DFT results

ZrMoN2 (P-6m2, no. 187); DFT-PBEsol; theoretical band gap Eg: 0.0 eV
SnSb2O6 (C2/c); optB88-vdW; theoretical band gap Eg: 0.0 eV
SnS2 (Pa-3); DFT (r2SCAN); theoretical band gap Eg: 0.4 eV; vs observed: SnS2 (P-3m1): band gap 2.1 eV (n-type)
α-beryllium oxide, uniaxial [11-20] strain of +2%; TASK; theoretical band gap Eg: 9.7 eV; vs observed: unstrained BeO (P63mc): band gap 10.4 eV
KHg2AlS4 (I222, no. 23); hybrid DFT (HSE06); theoretical band gap Eg: 2.6 eV
Sc4GeO8 (C2/m, no. 12); hybrid DFT (HSE06); theoretical band gap Eg: 5.2 eV
In4NP3 (R3m, no. 160), (0001) plane strained biaxially by +2%; r2SCAN+SOC; theoretical band gap Eg: 0.0 eV
tetragonal perovskite PTO, uniaxial [100] strain of -1.2%; hybrid DFT (HSE06); theoretical band gap Eg: 3.0 eV
ZrTi (P-6m2, no. 187), periodic 1/1 multilayer; vdW-DF-C09; theoretical band gap Eg: 0.0 eV
K2NaBi (F-43m, no. 216), same cell size and shape as K2NaSb; hybrid DFT (HSE06); theoretical band gap Eg: 0.8 eV
Ga5N2As3 (R3m, no. 160); r2SCAN+SOC; theoretical band gap Eg: 0.0 eV
CaZrO3 (calcium zirconate) (R-3c, no. 167); DD-r2SCANH; theoretical band gap Eg: 6.4 eV
Al5N2P2Sb (R3m, no. 160), uniaxial [11-20] strain of +0.75%; hybrid DFT (HSE06); theoretical band gap Eg: 0.0 eV
MgTe (magnesium telluride) (P4_2/mnm, no. 136), P = 1.5 GPa; evGW@r2SCAN; theoretical band gap Eg: 4.5 eV; vs observed: MgTe (phase not stated) at ambient pressure: band gap 3.5 eV (approximate)
Nb6AlBi (Pm-3, no. 200); PBEsol+SOC; theoretical band gap Eg: 0.0 eV
Hg4SeTe3 (R-3m, no. 166); DFT-PBEsol; theoretical band gap Eg: 0.0 eV
Y4Ti4Ga3Ge (I4mm), on the lattice of Y4Ti4Si3Ge; DFT (r2SCAN); theoretical band gap Eg: 0.0 eV
In2GaAlAs3P (Cm, no. 8); DFT (r2SCAN); theoretical band gap Eg: 0.9 eV
Li3Sb (Pm-3n); hybrid DFT (HSE06); theoretical band gap Eg: 0.9 eV; vs observed: Li3Sb (hexagonal, P63/mmc): band gap 1.0 eV (n-type photocathode)
AlB2N3 (P6_3mc, no. 186); DD-RSH-CAM; theoretical band gap Eg: 6.1 eV
Li2AlBSe4 (I-4); hybrid DFT (HSE06); theoretical band gap Eg: 3.5 eV
V2CuC (R-3m), on the lattice of V2RhC; HISS; theoretical band gap Eg: 0.0 eV
Sc6NiRu2Ir3 (C2/m, no. 12), uniaxial [010] strain of +3%; hybrid DFT (HSE06); theoretical band gap Eg: 0.0 eV
MgZnCd2Te4 (Cm, no. 8); DD-RSH-CAM; theoretical band gap Eg: 2.3 eV